DFT results

hydroxyl-covered wurtzite-type ZnO(0001) bearing 5.6 bridge-bonded OH groups per square nanometer, surface Zn atom (bonded to 4 O; 1.3 Å below the adsorbate-free surface's top heavy atom; one of 4 alike) beside intact adsorbed SiF4, at a coverage of 0.92/nm² by r²SCAN ΔSCF on r²SCAN+rVV10 geometries (remark: its lab check passed, but had no case like this; the slab has an unscreened polarization field; the slab's own field lowers the top's lines by roughly 0.2 eV against the substrate's; a bond of the surface opens) -> ΔBE(Zn 2p3/2) vs. the substrate peak 0.38 eV, Zn 2p3/2 core-level shift excluding final-state screening, relative to the same line of the substrate 0.18 eV